Computed values

| Formula | Case | Functional | Remark | Result |
|---|---|---|---|---|
| monoclinic HfO₂(1̄11) hydroxylated to 2.3 bridged and 2.3 terminal OH groups/nm² | surface Hf atom (bonded to 6 O, and to N of the adsorbate; 1.8 Å below the adsorbate-free surface's top heavy atom; one of 2 alike) beside the adsorbed product of the step O-H* + Ga(NMe2)3 → O-Ga(NMe2)2* + HNMe2, coverage 0.76 per nm² | PBEsol ΔSCF on r²SCAN+rVV10 geometries | its lab check passed, but had no case like this; its calibration, in a metal, may not carry over; the product may have lower forms; less sure for a transition metal in a compound | E_B(Hf 4f7/2) (adsorbate-free surface E_vac = 0, calibrated to one experimental line) 21.05 eV |
| bare Mo(110) slab | Hf atom (bonded to 4 N) of intact adsorbed Hf(NEtMe)4, coverage 0.65 per nm² | r²SCAN ΔSCF on r²SCAN+rVV10 geometries | its lab check passed, but had no case like this; its calibration, in a metal, may not carry over; less sure for a transition metal in a compound | Hf 4f7/2 BE (vs. E_F, one-point calibration to experiment) 15.33 eV |
| bare θ-TaN(0001), ending in Ta | Hf atom (in Cl2Hf; bonded to 2 Cl, and to 3 Ta of the surface) of reacted HfCl4 (split into Cl2Hf (on Ta) and 2 × Cl (on Ta)), coverage 1.12 per nm² | RPBE ΔSCF on r²SCAN+rVV10 geometries | its lab check passed, but had no case like this; the surface is metastable, as it has a lower form; its calibration, in a metal, may not carry over; other products may be lower; less sure for a transition metal in a compound | Hf 4f7/2 BE (vs. E_F, one-point calibration to experiment) 14.76 eV |
| α-Al₂O₃ (0001) (hydroxylated, bridging OH: 15.3 nm⁻²) | Hf atom (in a molecule with no bond to the surface; bonded to 4 N) of intact adsorbed Hf(NEt2)4, coverage 0.73 per nm² | PBEsol ΔSCF on r²SCAN+rVV10 geometries | its lab check passed, but had no case like this; its calibration, in a metal, may not carry over; less sure for a transition metal in a compound | E_B(Hf 4f7/2) (adsorbate-free surface E_vac = 0, calibrated to one experimental line) 19.28 eV |